DFT results

AM05 gives V_Pd× (site 1 of 3) in Pd₄Sr₂GeAs₃ (space group P4̄m2) (30-atom cell, from the pure elements) (remark: doubtful: it includes the strain energy of another functional's geometry) a defect formation enthalpy ΔH_f of 1.23 eV. HSE06 hybrid DFT gives a neutral Sc-on-Ga antisite in Sc3PtGa2Al3 (space group P-62m) (27-atom cell, from the pure elements) (remark: doubtful: it includes the strain energy of another functional's geometry) a defect formation enthalpy ΔH_f of 4.13 eV. HSE06 hybrid DFT gives V_Fe× in FeAsO₄ (space group C2) (24-atom cell, from the pure elements) (remark: doubtful: it includes the strain energy of another functional's geometry) a defect formation enthalpy ΔH_f of 9.36 eV. GGA-PBEsol gives V_Nb× (site 2 of 3) in Mo₄Nb₃ (space group R3m) (28-atom cell, Mo-rich) (remark: doubtful) a defect formation enthalpy ΔH_f of 3.43 eV. r2SCAN+rVV10 predicts that Se_As× (site 3 of 3) in Sc₆As₅Se (space group C2/m) (36-atom cell, from the pure elements) (remark: doubtful: it includes the strain energy of another functional's geometry) has a defect formation enthalpy ΔH_f of -0.68 eV. r2SCAN meta-GGA predicts that Ag_P× in Ag₂NaPS₄ (space group I4̄2m) (32-atom cell, from the pure elements) has a defect formation enthalpy ΔH_f of 4.65 eV. r2SCAN meta-GGA gives Va_Ir× (site 1 of 2) in Ir₆MoV (space group P6̄m2) (24-atom cell, from the pure elements) a defect formation enthalpy ΔH_f of 2.73 eV. HSE06 hybrid DFT gives Inᵢ× in In₃PSb₂ (space group P3̄m1) (24-atom cell, from the pure elements) (remark: doubtful: it includes the strain energy of another functional's geometry) a defect formation enthalpy ΔH_f of 1.08 eV. GGA-PBEsol gives V_Al× (14-fold site) in Al₆CoRu₅ (space group P4/mmm) (24-atom cell, from the pure elements) a defect formation enthalpy ΔH_f of 4.57 eV. r2SCAN meta-GGA gives Sᵢ× in HgCuSI (space group Pna2₁) (32-atom cell, from the pure elements) a defect formation enthalpy ΔH_f of 1.15 eV. r2SCAN+SOC gives a neutral Zn interstitial in HgZnTe2 (space group P1) (24-atom cell, from the pure elements) (remark: doubtful: it includes the strain energy of another functional's geometry) a defect formation enthalpy ΔH_f of 0.70 eV. r2SCAN+rVV10 gives Ge_Fe× in FeYGe₂ (space group R3̄m) (32-atom cell, from the pure elements) (remark: not the ground state) a defect formation enthalpy ΔH_f of 1.19 eV. GGA-PBEsol predicts that Zr_Sb× (next to 3 Ti and 3 Zr) in Ti₃ZrSb₂P₂ (space group P3m1) (32-atom cell, from the pure elements) has a defect formation enthalpy ΔH_f of 3.49 eV. r2SCAN meta-GGA predicts that V_I× (4-fold site) in AgYNa₂I₆ (space group R3) (30-atom cell, from the pure elements) has a defect formation enthalpy ΔH_f of 3.22 eV. HSE06 hybrid DFT predicts that a neutral Ga-on-As antisite (site 1 of 4) in Ga6AlAs7 (space group C2) (56-atom cell, from the pure elements) (remark: doubtful: it includes the strain energy of another functional's geometry) has a defect formation enthalpy ΔH_f of 3.18 eV. GGA-PBEsol predicts that V_Se× (site 4 of 4) in a sheet of TaHf₃Se₈ (36-atom cell, from the pure elements) has a defect formation enthalpy ΔH_f of 2.72 eV. SOGGA11 predicts that a neutral Zn vacancy (site 3 of 8) in Zn8SSe7 (space group P3m1) (48-atom cell, from the pure elements) (remark: doubtful: it includes the strain energy of another functional's geometry) has a defect formation enthalpy ΔH_f of 3.38 eV. HSE06 hybrid DFT predicts that V_Ni× (8-fold site) in Ga₆Ni₄Ba (space group P6̄m2) (33-atom cell, from the pure elements) (remark: doubtful: it includes the strain energy of another functional's geometry) has a defect formation enthalpy ΔH_f of 1.17 eV. mBEEF gives Bᵢ× in Rh₇W (space group Fm3̄m) (32-atom cell, Rh-rich) (remark: doubtful: it includes the strain energy of another functional's geometry) a defect formation enthalpy ΔH_f of -0.03 eV. r2SCAN+rVV10 gives a neutral H vacancy (10-fold site) in La2PoH4 (space group R-3m) (49-atom cell, from the pure elements) a defect formation enthalpy ΔH_f of 1.20 eV. GGA-PBEsol gives V_Tl× in TlPt₅As (space group P4/mmm) (28-atom cell, from the pure elements) a defect formation enthalpy ΔH_f of 1.72 eV. vdW-DF2 gives Agᵢ× in AgPt₂Mg₄ (space group R3̄m) (28-atom cell, from the pure elements) (remark: doubtful: it includes the strain energy of another functional's geometry) a defect formation enthalpy ΔH_f of 0.44 eV. MACE-MPA-0 (machine-learned potential) gives V_O× in Y₃O (space group P6₃22) (24-atom cell, Y-rich) a defect formation enthalpy ΔH_f of -0.21 eV. MACE-MPA-0 (machine-learned potential) gives V_Cd× (site 1 of 3) in ordered Mg₀.₅Cd₀.₅Se (space group P3m1) (48-atom cell, from the pure elements) a defect formation enthalpy ΔH_f of 2.12 eV.